Calculated properties

amorphous In-Ga-Zn oxide (In:Ga:Zn = 5:1:6), In atom (neighbours O at 2.13, 2.13, 2.14, 2.15 and 2.22 Å; nearest metal Ga at 3.10 Å; 2.49 Å from the defect) at an O vacancy with one H 4.0 Å away (charge 0; as H on metal; the missing O was bonded to 4 Zn; the metals nearest to the vacant site are Zn at 1.7 Å, Zn at 1.9 Å, Zn at 2.0 Å, In at 2.5 Å and Zn at 3.2 Å)
functional: HSE06 on r2SCAN geometries
remark: a learned potential made the glass; it may ionize in a larger cell; this form is never the stable one in HSE06
s-projected atomic spin population (PAW sphere): 0.005 electrons
p-projected spin density integrated over the atomic PAW sphere: 0.003 electrons
local d spin magnetization in the PAW sphere: 0.001 electrons